Ga$_{2}$O$_{3}$ in the amorphous state, O atom (bonded to 3 Ga; 3.41 Å from the defect) at an O vacancy holding two H (charge 0; as two H on metals; the missing O was bonded to 3 Ga; nearest metals Ga at 1.6 Å, Ga at 1.8 Å, Ga at 2.7 Å, Ga at 2.8 Å and Ga at 3.4 Å)
functional: r²SCAN
remark: such values missed their lab check; a learned potential made the glass
¹⁷O quadrupole coupling constant (C_Q): 5.00 MHz
η (EFG): 0.49